DFT results

[r2SCAN meta-GGA] calcium titanate (space group R3m, no. 160): energy relative to the P4mm phase = 4.84 meV atom⁻¹
[MACE-MPA-0+D3(BJ) (machine-learned potential)] cubic lead titanate (space group Pm3̄m, no. 221), started as Pmmm: energy relative to the P4mm phase = 17.92 meV atom⁻¹
[PET-MAD-S 1.6 (machine-learned potential)] cubic perovskite barium titanate: energy relative to the P4mm phase = 5.43 meV atom⁻¹
[BLYP] orthorhombic perovskite potassium niobate, started as Pm (remark: doubtful: it includes the strain energy of another functional's geometry): energy relative to the P4mm phase = -2.11 meV atom⁻¹
[r2SCAN meta-GGA] AgBiO2 (space group R-3m) (remark: doubtful: it includes the strain energy of another functional's geometry): energy relative to the P4mm phase = -146.9 meV atom⁻¹
[DFT (PBEsol)] Ba₂SnTiO₆ (space group P4mm, no. 99), started as Pm: energy relative to the P4mm phase = 0.00 meV atom⁻¹
[DFT-LDA] cubic perovskite lead zirconate, started as Pmmm (remark: doubtful: it includes the strain energy of another functional's geometry): energy relative to the P4mm phase = 42.39 meV atom⁻¹